DFT results

orthorhombic Hf2Ga2Al (Fdd2), neutral N interstitial, 30-atom supercell | DFT (PBEsol) | density of states within about 0.4 eV of the Fermi level: 0.399 states/eV per atom
hexagonal HfMn2 (P6_3/mmc) | HSE03 | density of states within about 0.4 eV of the Fermi level: 0.625 states/eV per atom | spin polarisation near the Fermi level: -10.43 % | largest spin moment on one atom: 2.973 μB
Ba3PbCu4Te8 (I4mm) | HSE06 hybrid DFT | density of states within about 0.4 eV of the Fermi level: 0.181 states/eV per atom
Mg3AuAg2 (P-3m1), neutral Ag vacancy (site 1 of 3), 36-atom cell | DFT (PBEsol) (remark: doubtful) | density of states within about 0.4 eV of the Fermi level: 0.275 states/eV per atom
rock salt gallium(II) telluride (Fm-3m), Pb dopant on a Ga site, 1 out of 27 | HISS (remark: doubtful) | density of states within about 0.4 eV of the Fermi level: 0.422 states/eV per atom
orthorhombic Si5C (Cmc2_1), neutral C vacancy defect, 60-atom supercell | GFN1-xTB (tight binding) | density of states within about 0.4 eV of the Fermi level: 0.159 states/eV per atom
rhombohedral ScV2AlO6 (R3), Zn dopant on an Al site, 1 out of 4 | HSE06 hybrid DFT | density of states within about 0.4 eV of the Fermi level: 0.001 states/eV per atom | net spin moment of the cell: 15 μB | largest spin moment on one atom: 1.663 μB
tetragonal Ta12VMo11C4N12 (I4mm) | HISS | density of states within about 0.4 eV of the Fermi level: 0.311 states/eV per atom
hexagonal Nb2W5C7 (P-6m2), B dopant on a C site (site 2 of 4), dopant: B, 14.3% | DFT-LDA | density of states within about 0.4 eV of the Fermi level: 0.422 states/eV per atom
tetragonal TaPt (P4/nmm), Ni dopant on a Pt site, 1 out of 16 | DFT (PBEsol) | density of states within about 0.4 eV of the Fermi level: 0.508 states/eV per atom
rhombohedral HfTi3C3N (R3m), Pb dopant on a Ti site (site 2 of 3), dopant: Pb, 16.7% | DFT-LDA | density of states within about 0.4 eV of the Fermi level: 0.282 states/eV per atom
trigonal FeCoNi4 (P3m1), Ru dopant on a Fe site, dopant: Ru, 25% | DFT (PBEsol) | density of states within about 0.4 eV of the Fermi level: 1.426 states/eV per atom | spin polarisation near the Fermi level: -44.66 % | net spin moment of the cell: 22.5 μB | largest spin moment on one atom: 2.159 μB
trigonal Pd2In3 (P-3m1) | r2SCAN meta-GGA | density of states within about 0.4 eV of the Fermi level: 0.256 states/eV per atom
monoclinic TaWSiC3 (Cm) | AM05 | density of states within about 0.4 eV of the Fermi level: 0.395 states/eV per atom
Ba2Au3Si (Pmm2), neutral C interstitial, 24-atom cell | DFT (PBEsol) | density of states within about 0.4 eV of the Fermi level: 0.485 states/eV per atom
rhombohedral Ag6InAl (R-3), neutral In interstitial, 32-atom supercell | HISS | density of states within about 0.4 eV of the Fermi level: 0.233 states/eV per atom
tetragonal SrIrBN (P4/nmm), C dopant on a N site, 1 out of 8 | HSE06 hybrid DFT | density of states within about 0.4 eV of the Fermi level: 0.352 states/eV per atom
hexagonal CrIr3 (P6_3/mmc) | r2SCAN-L | density of states within about 0.4 eV of the Fermi level: 0.785 states/eV per atom | spin polarisation near the Fermi level: 38.61 % | largest spin moment on one atom: 1.482 μB
tetragonal ZrInAl2 (I-4m2), neutral Al vacancy defect (site 1 of 2), 36-atom supercell | DFT (PBEsol) | density of states within about 0.4 eV of the Fermi level: 0.462 states/eV per atom
trigonal SnPt4Se10 (P-3m1), Pb dopant on a Sn site, 1 out of 4 | r2SCAN meta-GGA (remark: doubtful: the average over energy may be far from the value at the Fermi level itself, and can even change the other way) | density of states within about 0.4 eV of the Fermi level: 0.143 states/eV per atom
Ag2V3S6Te (P-62m) | optB88-vdW | density of states within about 0.4 eV of the Fermi level: 0.469 states/eV per atom
tetragonal Ta4CoAl (P4/mcc) | optPBE-vdW | density of states within about 0.4 eV of the Fermi level: 0.884 states/eV per atom
tetragonal Si4CGe3 (P-4m2), As dopant on a Ge site (site 1 of 2), 1 out of 12 | GFN1-xTB (tight binding) | density of states within about 0.4 eV of the Fermi level: 0.176 states/eV per atom
hexagonal BaPt4In6 (P-6m2), neutral In on the Pt site (8-fold site), 33-atom supercell | optB88-vdW | density of states within about 0.4 eV of the Fermi level: 0.357 states/eV per atom
tetragonal Ba2AuGa3Ge4 (P-4m2), neutral Ga vacancy defect (5-fold site), 30-atom supercell | r2SCAN meta-GGA | density of states within about 0.4 eV of the Fermi level: 0.355 states/eV per atom
trigonal TiV2MoN4 (P3m1) | r2SCAN+SOC | density of states within about 0.4 eV of the Fermi level: 0.406 states/eV per atom
tetragonal Ti4Mo3Al9 (P4/mmm) | HSEsol | density of states within about 0.4 eV of the Fermi level: 0.452 states/eV per atom
monoclinic HfTaVSi6 (P2), Sc dopant on a Ta site, 1 out of 4 | DFT (PBEsol) | density of states within about 0.4 eV of the Fermi level: 0.316 states/eV per atom
hexagonal WMo4N5 (P-6m2), P dopant on a N site (site 3 of 3), 1 out of 20 | r2SCAN meta-GGA | density of states within about 0.4 eV of the Fermi level: 0.526 states/eV per atom
tetragonal Ba2Ag4SbAs3 (P-4m2), neutral Ag vacancy defect (site 3 of 3), 30-atom supercell | r2SCAN meta-GGA | density of states within about 0.4 eV of the Fermi level: 0.376 states/eV per atom
orthorhombic ruthenium dinitride (Pnnm), C dopant on a N site, dopant: C, 6.25% | DFT-LDA | density of states within about 0.4 eV of the Fermi level: 0.511 states/eV per atom
ScRuGa5 (P4/mmm), Ta substituting for Sc, 1 in 4 | DFT (PBEsol) | density of states within about 0.4 eV of the Fermi level: 0.370 states/eV per atom